DFT results

r2SCAN+rVV10 gives one N2 molecule in a-SiO₂ (normal density, bond-switching model) (static geometry at the minimum-energy site of one simulation cell, centre 2.82 Å from the closest atom of the guest-free glass, closest contact N···O = 2.89 Å) (remark: the glass is a bond-switching model) an ω_harm of the guest (highest mode, fixed host) of 2500 cm-1, a 2nd highest harmonic normal-mode frequency of the gas species with the glass network fixed of 150 cm-1, a guest harm. vib. freq. (3rd highest, glass fixed) of 130 cm-1, a rigid-host harmonic frequency ω of guest mode 4 (in descending order of frequency) of 110 cm-1, a rigid-host harmonic frequency ω of guest mode 5 (in descending order of frequency) of 100 cm-1 and a rigid-host harmonic frequency ω of guest mode 6 (in descending order of frequency) of 60 cm-1. r2SCAN+rVV10 gives one CH4 molecule in porous methylated silica glass (SiCOH) containing two CH3 groups per three Si (modeled by Si₂₇C₁₈O₄₅H₅₄) (one cell's bottleneck site, center-to-nearest-atom distance 2.71 Å in the unperturbed glass, closest contact pair H/H at 2.41 Å, evaluated at the saddle point) (remark: the glass is a bond-switching model; the gas only turns or shifts at the saddle; one of the path's saddles is unconfirmed, so the barrier may be too low; a lower path may be missing) an ω_harm of the guest (highest mode, fixed host) of 3150 cm-1, a 2nd highest harmonic normal-mode frequency of the gas species with the glass network fixed of 3140 cm-1, a guest harm. vib. freq. (3rd highest, glass fixed) of 3130 cm-1, a rigid-host harmonic frequency ω of guest mode 4 (in descending order of frequency) of 3020 cm-1, a rigid-host harmonic frequency ω of guest mode 5 (in descending order of frequency) of 1550 cm-1 and a rigid-host harmonic frequency ω of guest mode 6 (in descending order of frequency) of 1550 cm-1. r2SCAN+rVV10 predicts that one N2 molecule in a-SiCN:H with 39 at.% H (modeled as Si₃₆N₂₂C₂₈H₅₄) (saddle-point configuration at one amorphous cell's bottleneck, nearest atom 2.04 Å from the bottleneck center in the gas-free matrix, minimum penetrant–matrix distance N–H 2.09 Å) (remark: the glass is a bond-switching model; the top is approximate, as no saddle converged) has an ω_harm of the guest (highest mode, fixed host) of 2470 cm-1, a 2nd highest harmonic normal-mode frequency of the gas species with the glass network fixed of 220 cm-1, a guest harm. vib. freq. (3rd highest, glass fixed) of 220 cm-1, a rigid-host harmonic frequency ω of guest mode 4 (in descending order of frequency) of 180 cm-1 and a rigid-host harmonic frequency ω of guest mode 5 (in descending order of frequency) of 140 cm-1. r2SCAN+rVV10 predicts that one Xe atom in a-C:H with 36 at.% H (modeled as C₉₆H₅₄) (at the TS in the bottleneck ring (24 C) of one supercell, centered 1.79 Å from the nearest atom of the undistorted network, nearest contact 2.27 Å (Xe–H)) (remark: the glass is a bond-switching model) has an ω_harm of the guest (highest mode, fixed host) of 190 cm-1 and a 2nd highest harmonic normal-mode frequency of the gas species with the glass network fixed of 90 cm-1. r2SCAN+rVV10 gives one Kr atom in amorphous-phase AlN (static geometry at the minimum-energy site of one simulation cell, centre 2.15 Å from the closest atom of the guest-free glass, closest contact Kr···N = 2.49 Å) (remark: a learned potential made the glass) an ω_harm of the guest (highest mode, fixed host) of 260 cm-1, a 2nd highest harmonic normal-mode frequency of the gas species with the glass network fixed of 150 cm-1 and a guest harm. vib. freq. (3rd highest, glass fixed) of 130 cm-1. r2SCAN+rVV10 predicts that one CH4 molecule in amorphous Si₂₈B₂₄N₅₄C₈H₁₀ cell representing SiBCN with 8 at.% H (at rest in the lowest-energy site of one cell, centered 2.84 Å from the nearest atom of the pristine glass, shortest H–H contact 2.43 Å) (remark: the glass is a bond-switching model; for the intact gas, which may also react with the glass) has an ω_harm of the guest (highest mode, fixed host) of 3120 cm-1, a 2nd highest harmonic normal-mode frequency of the gas species with the glass network fixed of 3110 cm-1, a guest harm. vib. freq. (3rd highest, glass fixed) of 3100 cm-1, a rigid-host harmonic frequency ω of guest mode 4 (in descending order of frequency) of 2990 cm-1, a rigid-host harmonic frequency ω of guest mode 5 (in descending order of frequency) of 1550 cm-1 and a rigid-host harmonic frequency ω of guest mode 6 (in descending order of frequency) of 1540 cm-1. r2SCAN+rVV10 gives one Kr atom in amorphous-phase Si₃N₄ (static geometry at the minimum-energy site of one simulation cell, centre 2.33 Å from the closest atom of the guest-free glass, closest contact Kr···N = 2.60 Å) (remark: a learned potential made the glass) an ω_harm of the guest (highest mode, fixed host) of 200 cm-1, a 2nd highest harmonic normal-mode frequency of the gas species with the glass network fixed of 140 cm-1 and a guest harm. vib. freq. (3rd highest, glass fixed) of 100 cm-1. r2SCAN+rVV10 predicts that one H2O molecule in amorphous-phase HfAl₂O₅ (static geometry at the minimum-energy site of one simulation cell, centre 1.98 Å from the closest atom of the guest-free glass, closest contact H···O = 1.50 Å) (remark: a learned potential made the glass; for the intact gas, which may also react with the glass) has an ω_harm of the guest (highest mode, fixed host) of 3040 cm-1, a 2nd highest harmonic normal-mode frequency of the gas species with the glass network fixed of 2780 cm-1, a guest harm. vib. freq. (3rd highest, glass fixed) of 1610 cm-1, a rigid-host harmonic frequency ω of guest mode 4 (in descending order of frequency) of 1040 cm-1, a rigid-host harmonic frequency ω of guest mode 5 (in descending order of frequency) of 880 cm-1 and a rigid-host harmonic frequency ω of guest mode 6 (in descending order of frequency) of 850 cm-1.